Crystal & Space group & System & Functional & Remark & Result \\
\hline
Ru$_2$Co$_3$ & C2/m & (100) surface plane, 10.9 Å thick film & DFT-r2SCAN & - & mean NN distance 2.504 Å; slab thickness d between the centres of the outermost atoms 9.964 Å; minimum atomic pair distance r$_{min}$ 2.486 Å \\
Ca$_3$Mg$_2$Ag & C2/m & neutral magnesium vacancy (V$_{\mathrm{Mg}}$) (next to 2 Ag, 8 Ca and 4 Mg), calculated in a cell of 36 atoms & DFT-HSE06 & - & DOS near E$_F$ (about ±0.4 eV) 0.672 states/eV per atom \\
Cs$_2$PtP$_2$ & C2/c & carbon incorporated on the phosphorus sublattice (C$_{\mathrm{P}}$), 1 in every 12 substituted & SOGGA11 & - & theoretical maximum bandgap in the neighbourhood of the Fermi energy 0.299 eV; theoretical HOMO-LUMO gap 0.284 eV \\
CuSbS & Pnma & (010) surface plane, 5.9 Å thick film & r2SCAN+D3(BJ) & - & specific surface energy 0.6 J m⁻² \\
BaMgGa3 & I-4m2 & (100) surface, 11.3 Å film & HISS & - & DOS near E$_F$ (about ±0.2 eV) 0.340 states/eV per atom \\
Ag$_3$Au$_3$O$_4$ & R$\bar{3}$m & - & AM05 & - & ΔE$_f$ 0.1 eV atom⁻¹ \\
MnSc$_2$FeO$_6$ & R$\bar{3}$ & - & DFT-r2SCAN & not the ground state & net magnetic moment μ 0.7 μB per atom \\
Ag2In2SO3 & Pm & - & DFT-PBEsol & - & lattice parameter a 5.822 Å; length of lattice vector b 3.413 Å; c-axis lattice parameter 6.675 Å \\
ZrTiSi4 & Pmma & (110) surface, 7.6 Å film & DFT-r2SCAN & - & specific surface energy 1.7 J m⁻² \\
V2S3 & R-3c & (10-11) surface, 4.6 Å film & DFT-HSE06 & - & largest single-site spin moment (m$_{max}$) 2.006 μB \\
CaSb2F12 & C2 & sheet, 1 layer & DFT (LDA) & - & theoretical energy band gap 4.7 eV \\
FrRb$_2$Ag$_3$As$_2$ & R$\bar{3}$m & neutral rubidium vacancy (V$_{\mathrm{Rb}}$), calculated in a cell of 32 atoms & DFT-PBEsol & - & theoretical maximum bandgap in the neighbourhood of the Fermi energy 1.174 eV; theoretical HOMO-LUMO gap 0.000 eV \\
Ti$_3$VC$_3$ & Cmcm & hafnium incorporated on the titanium sublattice (Hf$_{\mathrm{Ti}}$) (site 2 of 2), 1 in every 12 substituted & DFT-HSE06 & - & DOS near E$_F$ (about ±0.4 eV) 0.298 states/eV per atom \\
Ca2Cu3Ge & P63/mmc & - & PET-MAD-S 1.6 (machine-learned potential) & - & ΔE$_f$ -0.3 eV atom⁻¹ \\
Sr3Al2Sn4 & C2/m & - & DFT-HSE06 & - & theoretical energy band gap 0.0 eV \\
SrAu$_2$Zn$_2$ & I4/mmm & (100) surface plane, 8.4 Å thick film & DFT-HSE06 & doubtful: it includes the strain energy of another functional's geometry & specific surface energy 0.8 J m⁻² \\
Zn4SnGeO8 & C2/m & neutral O vacancy (next to 1 Ge and 3 Zn), 28-atom cell & DFT-r2SCAN & - & average outward relaxation of the first-neighbor shell around the defect 0.119 Å; maximum displacement of a host atom from its unrelaxed position 0.381 Å \\
SrAuAs & I4$_1$md & (110) surface plane, 12.4 Å thick film & PBEsol+D3(BJ) & - & ionisation energy 3.8 eV \\
MnFe$_2$CoPt$_2$ & P4mm & (110) surface plane, 5.6 Å thick film & DFT (LDA) & - & workfunction 5.0 eV \\
Mg$_3$HfPd$_4$ & P4/mmm & (110) surface plane, 11.5 Å thick film & DFT-r2SCAN & - & specific surface energy 1.3 J m⁻² \\
MgCu$_2$Se$_2$ & - & thin (11$\bar{2}$0)-oriented layer, ~8 Å thick, indexed on the ordered crystal's axes & DFT-HSE06 & - & CBM depth below vacuum 3.6 eV \\
Ti$_3$HfCN$_3$ & Amm2 & neutral nitrogen vacancy (V$_{\mathrm{N}}$) (next to 1 Hf and 5 Ti), calculated in a cell of 32 atoms & DFT-r2SCAN & - & average outward relaxation of the first-neighbor shell around the defect 0.101 Å; maximum displacement of a host atom from its unrelaxed position 0.138 Å \\
RuNiCu$_4$ & P4/mmm & - & DFT-PBEsol & - & lattice parameter a 2.522 Å; c-axis lattice parameter 10.89 Å; D$_{calc}$ 9.924 g/cc; mean NN distance 2.495 Å; average bond length from Ru to its 12 closest atoms 2.600 Å \\
Tl$_4$PbTe$_3$ & I4/mcm & chlorine incorporated on the tellurium sublattice (Cl$_{\mathrm{Te}}$) (8-fold site), 1 in every 12 substituted & DFT-r2SCAN & doubtful & ΔE$_{sub}$ -0.6 eV \\